{"formula": "gallium nitride (GaN)", "case": "Ga-site Fe complexed with Ga-site Li, charge 0, spin 5/2, about C1 symmetry, nucleus: Ga with 4 N at 1.93 to 1.95 Å, 4.51 Å from the atom with the most spin", "xc": "r2SCAN on HSE06 geometries", "remark": "the ground state is unsure; may be spin-contaminated", "e²qQ/h for ⁶⁹Ga [MHz]": 12.2, "spin-up minus spin-down electron count in the atom's Voronoi cell [electrons]": -0.006}